Calculated properties

A Bi_W center (site 1 of 2) in WN (tungsten mononitride) (space group P6₃/mmc) (with 25% bismuth) was studied in WC, where its average DOS within approximately ±0.4 eV of the Fermi level equals 0.354 states/eV per atom.
A neutral V_N center (next to 3 Hf and 3 Zr) in ordered Hf₀.₅Zr₀.₅N (space group P3̄m1) (supercell of 32 atoms) was studied in DFT-r2SCAN, where its average DOS within approximately ±0.4 eV of the Fermi level equals 0.295 states/eV per atom.